A (110) slab of InNiSb (space group F-43m) (thickness t = 4.4 Å) was studied in HSE06 (remark: doubtful: it includes the strain energy of another functional's geometry), where its surface energy γ equals 0.7 J m-2.